{"compound": "monoclinic ZrO2", "space_group": "P21/c", "system": "Mo on Zr's site, charge -1, spin 3/2, about C1 symmetry, nucleus: O with 2 Zr at 2.04 to 2.08 Å and 1 Mo at 2.06 Å, 2.06 Å from the atom with the most spin", "method": "r2SCAN on HSE06 geometries", "net spin on the atom (in its Voronoi cell) [electrons]": 0.071}